Formula  Space group  System  Functional  Remark  Result
CsAlH2  Cmcm  (100) surface, 5.9 Å film  N12-SX  -  calculated band gap E$_g$ 0.9 eV
POF  P21  neutral F vacancy, 36-atom cell  LDA  -  cell spin magnetic moment 1 μ_B; largest atomic spin magnetic moment 0.869 μ_B
Hf-Mn-Ir compound Hf$_3$Mn$_2$Ir  P4/mmm, #123  Cr$_\text{Mn}$ defect, substituted fraction x = 1/8  PBEsol  -  ΔE$_{sub}$ 0.7 eV
Pt-Sn-Bi compound Pt$_9$Sn$_2$Bi  P4/mmm, #123  Bi$_\text{Pt}^{×}$ defect (site 4 of 4), vs. pure elements, 24 atoms/cell  HSE06  doubtful: it includes the strain energy of another functional's geometry  formation energy 2.2 eV